Simulation summary

Within LDA on r²SCAN+rVV10 geometries, a substrate-free HfO2 film 6 cation layers thick, cut parallel to the (100) plane of the monoclinic P21/c crystal (2 O per face in a 27 Å² surface unit cell, each replaced with 2 F) (remark: not checked against measurements) is found to have a γ_surf (mean of both faces, relative to the crystal and free HF and H2O at 0 K) of -0.83 J m⁻², a relative energy ΔE with the bulk m-phase (P21/c) and isolated HF and H2O at 0 K as reference states of -235.7 meV per cation, an E_sub per substitution of 2 F for one O on the pristine slab, using HF and producing H2O (negative when energetically favoured) of -2.435 eV and a magnitude of the vacuum potential step across the slab of 0.00 eV.
Within PBEsol on r²SCAN+rVV10 geometries, a free-standing (100) slab of tetragonal (P42/nmc) Hf0.5Zr0.5O2 with 8 cation layers (indexing cell: 3.6 × 3.6 × 5.2 Å, cation order: alternating Hf/Zr planes, H2O coverage: 3 per 37 Å² cell on each face) (remark: the same calculation in r2SCAN+rVV10 missed its lab check; it may have no barrier to the lower form; only metastable) is found to have a γ_surf (mean of both faces, relative to the crystal and free H2O at 0 K) of -0.30 J m⁻².
an unsupported (111) nanosheet comprising 5 cationic layers of orthorhombic Pbcn-ZrO2 (indexed with a = 5.0 Å, b = 5.6 Å, c = 5.2 Å, 2 × (O → NH) per 48 Å² on each surface) was studied in PBEsol on r²SCAN+rVV10 geometries (remark: not checked against measurements; the Pbcn crystal isn't quite a minimum; it may have no barrier to the lower form; only metastable), where its γ_surf (mean of both faces, relative to the crystal and free NH3 and H2O at 0 K) equals 1.99 J m⁻², its relative energy ΔE with the bulk m-phase (P21/c) and isolated NH3 and H2O at 0 K as reference states equals 759.5 meV per cation and its E(products) − E(reactants) per O replaced by NH when the bare slab reacts with NH3 and liberates H2O equals 1.134 eV.
Within RPBE//rev-vdW-DF2, the (101) Rh2Si surface [Pnma, orthorhombic] (outer planes as cut: Si/Rh/Rh/Si at depths of 0.0/0.4/1.2/1.5 Å, axes: 5.5 × 3.9 × 7.4 Å) (remark: not checked against measurements) is found to have a γ_surf (at mid-range chemical potentials) of 1.89 J m⁻².
Within DFT-PBEsol, the (201) surface of NiAl [Pm-3m] (unreconstructed, vicinal to Al-ended (100), lowest-energy edge termination in PBEsol at midway chemical potentials, whose least coordinated atom is Al with 8 neighbours, with 0.5 fewer Al atoms per period than the crystal and its terraces would have) (remark: not checked against measurements) is found to have a γ_surf (chemical potentials midway between the pure elements' limits) of 2.01 J m⁻².
the (100) Al3Ta surface [I4/mmm, tetragonal] (axes: 3.8 × 3.8 × 8.6 Å) was studied in rev-vdW-DF2 (remark: not checked against measurements), where its γ_surf equals 2.11 J m⁻².
Within HSE06 on r²SCAN+rVV10 geometries, a free-standing (100) film of 6 cation layers cut from rutile (P42/mnm) TiO2 (bare) (remark: not checked against measurements) is found to have a γ_surf (mean of both faces) of 0.76 J m⁻² and a magnitude of the vacuum potential step across the slab of 0.00 eV.